Q: What does r2SCAN on HSE06 geometries give for a magnesium monovacancy paired with interstitial hydrogen (V$_{\mathrm{Mg}}$–H$_{\mathrm{i}}$) in MgO (magnesium oxide) (charge +1, spin 1, about Cs symmetry, nucleus: O with 6 Mg at 2.05 to 2.14 Å, 5.9 Å from the atom with the most spin) (remark: HSE06, which gave the structure, may spread the hole too far)?
A: The ¹⁷O NQCC is -0.62 MHz and the integrated spin magnetization in the atom's Voronoi volume is 0.036 electrons.